DFT (PBEsol) predicts that the (11-20) surface plane of Hf1 Se1 in P-6m2, no. 187 (7.0 Å thick film) has a work function φ of 3.56 eV.

PBE+D3(BJ) predicts that a 2D sheet of ordered Sn2.5Ge2.5H2 (chlorine replacing the outermost hydrogen) (remark: doubtful) has a work function φ of 6.23 eV.

DFT (r2SCAN) predicts that the (100) surface plane of La1 Pd2 Sb2 in P4/nmm, no. 129 (6.9 Å thick film) has a work function φ of 4.10 eV.

BLYP predicts that the (100) surface plane of CrB-type nickel monoboride (4.3 Å thick film) has a work function φ of 4.34 eV.

DFT (PBEsol) predicts that the (110) surface plane of C1 Cr2 N1 Nb2 in P4mm, no. 99 (6.4 Å thick film) has a work function φ of 4.12 eV.

revPBE gives the (001) surface plane of Fe1 Pt1 Si2 in P21, no. 4 (9.3 Å thick film) (remark: doubtful) a work function φ of 4.75 eV.

DFT (PBEsol) predicts that the (001) surface plane of rocksalt germanium carbide (10.9 Å thick film) has a work function φ of 4.59 eV.

DFT (PBE) predicts that the (110) surface plane of ordered Hf0.5Ti0.5N in P4/mmm, no. 123 (8.7 Å thick film) has a work function φ of 2.27 eV.

DFT (PBEsol) gives the (11-20) surface plane of C2 Si1 Ta1 in P63mc, no. 186 (4.8 Å thick film) a work function φ of 4.27 eV.

DFT (LDA) predicts that the (111) surface plane of L12 Fe3Ge (6.3 Å thick film) has a work function φ of 4.59 eV.

DFT (PBEsol) predicts that the (100) surface plane of In1 Pd2 Sb1 in Pmn21, no. 31 (7.9 Å thick film) has a work function φ of 4.53 eV.

DFT (PBE) gives a (001) film of ZrC (about 9 Å thick) a work function φ of 3.88 eV.

DFT (PBE) gives Te replacing S in a sheet of S1 Se1 Ti1 (1 out of 12) (remark: doubtful) a work function φ of 5.27 eV.

DFT (PBEsol) gives a neutral Cu vacancy in a sheet of CuCdAsBr (36-atom cell) (remark: doubtful) a work function φ of 5.17 eV.

DFT (PBEsol) predicts that the (010) surface plane of Ge2 Pd1 Pt1 in Pmc21, no. 26 (12.3 Å thick film) has a work function φ of 4.79 eV.

DFT (PBEsol) gives the (110) surface of CoPtNi in I4mm (9.3 Å film) a work function φ of 5.20 eV.

DFT (PBEsol) predicts that the (11-20) surface of Ga2CO in R3m (4.9 Å film) (remark: doubtful) has a work function φ of 4.98 eV.

DFT (PBEsol) predicts that the (11-20) surface plane of Ag3 Au1 in R-3m, no. 166 (5.8 Å thick film) has a work function φ of 4.50 eV.

DFT (LDA) predicts that a neutral Pb-on-Se antisite in a sheet of SnPbSSe (36-atom cell) (remark: doubtful) has a work function φ of 4.34 eV.

WC predicts that a (0001)-oriented slab of Ti (titanium) (slab thickness of about 9 Å) has a work function φ of 4.51 eV.

DFT (PBEsol) gives the (11-20) surface of AlB2-type LuB2 in P6/mmm (8.0 Å film) a work function φ of 3.47 eV.

DFT (PBE) predicts that I replacing S (site 1 of 2) in a sheet of S5 Se1 Sn3 (I doping level: 20%) (remark: doubtful) has a work function φ of 4.79 eV.

DFT (PBEsol) gives the (110) surface plane of body-centered cubic potassium (11.2 Å thick film) a work function φ of 2.45 eV. Experimentally, it has a work function of 2.39 eV (single crystal, (110) face).

PBE+D3(BJ) gives a sheet of HfSeTe in P3m1 (2 layers) (remark: doubtful) a work function φ of 4.83 eV.